DFT results

* methyl-terminated amorphous SiO2 with residual OH (2.8 Si-CH3 and 1.4 OH per nm²), a model of SiOCH, reaction Ru(cymene)(chd) → Ru(cymene)* + chd (Ru(cymene)(chd) = (1,3-cyclohexadiene)(p-cymene)ruthenium), lateral cell area 1.45 nm², under 10 Pa of gas: transition-state theory on r2SCAN+rVV10 (remark: this method missed its lab check on sticking probabilities; a higher saddle may lie on the way; a lower path may exist; an upper limit; one patch of a glass that a learned potential made; the slab may have a lower form; with estimated vibrations) log10 of the prefactor of the reaction from the adsorbed state in s⁻¹ (250 °C) 12.0, log10 of the rate constant of the reaction from the adsorbed state in s⁻¹ (250 °C) -23.7
* clean W(110) surface, reaction Mo(NtBu)2(NMe2)2 → Mo(NtBu)(NMe2)2* + NtBu* (Mo(NtBu)2(NMe2)2 = bis(tert-butylimido)bis(dimethylamido)molybdenum) at a full inhibitor layer of ethanol (bound by EtOH → C2H5O* + ½ H2; 6.7 per nm²), less one molecule per cell,, lateral cell area 1.48 nm², under 10 Pa of gas: transition-state theory on r2SCAN+rVV10 (remark: not checked against measurements; from a constrained structure, not a true saddle; its electronic state is in doubt; the reference layer relaxed to a lower form; with estimated vibrations) log10 of the prefactor of the reaction from the adsorbed state in s⁻¹ (250 °C) 9.2, log10 of the rate constant of the reaction from the adsorbed state in s⁻¹ (250 °C) -47.5
* clean Ru(0001) surface, reaction [CH3S]* + Ru(EtCp)2 → EtCp* + [CH3S]Ru(EtCp) (Ru(EtCp)2 = bis(ethylcyclopentadienyl)ruthenium) at a full inhibitor layer of methanethiol (bound by MeSH → CH3S* + ½ H2; 6.3 per nm²), lateral cell area 1.57 nm², under 10 Pa of gas: transition-state theory on r2SCAN+rVV10 (remark: not checked against measurements; from a constrained structure, not a true saddle; with estimated vibrations) log10 of the prefactor of the reaction from the adsorbed state in s⁻¹ (250 °C) 12.8, log10 of the rate constant of the reaction from the adsorbed state in s⁻¹ (250 °C) -29.2